First-principles data

At the r2SCAN level, Ag2Zn2SiO5 (space group P-1) shows a density of 5.49 g/cm³, an energy above competing phases of 25 meV/atom and a cohesive energy of 4.36 eV/atom. According to r2SCAN, LaMnPd6 (space group Fm-3m) has a bulk modulus of 133 GPa. At the PBEsol level, the (10-3) surface of V8ReGe (space group P2/m) shows a work function of 4.71 eV. According to G₀W₀@r²SCAN (with r²SCAN's spin-orbit coupling added), lutetium oxychloride (space group P4/nmm) has a computed least direct gap by G0W0 with spin-orbit coupling of 7.34 eV and a computed excess of the least direct gap over the band gap by G0W0 with spin-orbit coupling of 0.17 eV. At the r²SCAN+U+rVV10 level, AgCrF7 (space group C2/m) (remark: the magnetic order is undecided) shows a largest atomic moment of 0.87 μB and a magnetisation of 0.09 T. At the r2SCAN level, KCaGd3Y2O5Cl6 (space group P31m) shows a density of 4.01 g/cm³, an energy above competing phases of 37 meV/atom and a cohesive energy of 5.60 eV/atom. At the r2SCAN level, MgHf3Mo (space group P4/mmm) shows a net magnetic moment of 0.00 μB per atom. At the r2SCAN level, GeNbO (space group I4/mmm) shows a density of 7.52 g/cm³, an energy above competing phases of 404 meV/atom, a cohesive energy of 5.54 eV/atom and a states at Fermi level of 0.21 per eV per atom.